* interstitial H in amorphous In-Mg oxide (In:Mg = 5:1), 145-atom sample no. 5, Fermi level at the conduction band minimum, against ½H2: DD-PBE0 (remark: a learned potential made the glass; the activation energy is too high, to judge by measurements on In-Ga-Zn oxides) E_f + E_m (lowest formation energy, long-range migration barrier), q = +1 -0.15 eV
* H_i in a-In-Ga-Zn-O (In:Ga:Zn = 10:1:1), 177-atom model no. 1, E_F = E_CBM, chemical potential from ½H₂: HSE06 (remark: a learned potential made the glass; the activation energy is too high, to judge by measurements) E_f + E_m (lowest formation energy, long-range migration barrier), q = +1 -0.19 eV